First-principles data

crystal & space group & theory & result \\
\hline
KNa₂CoO₄ & I4̄2m, #121 & r2SCAN+U & electron mass (in the ab plane) 30 m_e; electron mass (along c) 20 m_e \\
MgPd15Cu4 & P4/mmm & DFT-r2SCAN & interband ε2 (0.5 eV) 83; interband ε2 (0.75 eV) 45; interband ε2 (1 eV) 33; interband ε2 (1.25 eV) 26; interband ε2 (1.5 eV) 23; interband ε2 (2 eV) 17 \\
V₅Cr₄Ni & P4/mmm, #123 & DFT-r2SCAN & states at the Fermi level per eV per atom of its element (V 3d) 0.86; states at the Fermi level per eV per atom of its element (Cr 3d) 0.51; states at the Fermi level per eV per atom of its element (Ni 3d) 0.51 \\
MnF₅ & P2₁, #4 & r2SCAN+U+rVV10 shifted to the HSE06 gap & refractive index at long wavelengths 1.99; electronic permittivity 3.97; refractive index at 589 nm 2.35; birefringence at long wavelengths 0.307; birefringence at 589 nm 0.516; onset of direct absorption at 1 per μm 2.20 eV \\
Ag7MgF12 & R-3 & DFT-HSE06 & computed band gap 0.0 eV \\
CaY₂S₃ & Immm, #71 & DFT-r2SCAN & absorption of a small sphere in water (400 to 700 nm) 48 μm²/μm³; absorption of a small sphere in water (700 to 1350 nm) 7.4 μm²/μm³ \\
Sc₂ZrIr & Cmcm, #63 & DFT-r2SCAN & reflectance (450 nm) 46 %; reflectance (550 nm) 53 %; reflectance (633 nm) 54 %; reflectance (650 nm) 54 % \\
SrZnGe & P6₃/mmc, #194 & DFT-r2SCAN & mean Bader charge (Sr) 1.40 e; mean Bader charge (Zn) -0.17 e; mean Bader charge (Ge) -1.22 e \\
CH₂N₄ & P1, #1 & r2SCAN+rVV10 & distance to the next valence band 0.07 eV \\
AgPdTe & P4/nmm & DFT-r2SCAN & states at Fermi level with spin-orbit coupling 0.48 per eV per atom \\
CePuIr2P2 & P-3m1 & DFT-r2SCAN & sizes of spin moments (with spin-orbit coupling, Ce) 0.45 μB; sizes of spin moments (with spin-orbit coupling, Pu) 4.31 μB \\
Y₁₁Co₄Ga₉ & Cmmm, #65 & DFT-r2SCAN & states at the Fermi level per eV per atom of its element (Y 4d) 0.52; states at the Fermi level per eV per atom of its element (Co 3d) 0.52; states at the Fermi level per eV per atom of its element (Ga 4s) 0.021; states at the Fermi level per eV per atom of its element (Ga 4p) 0.29 \\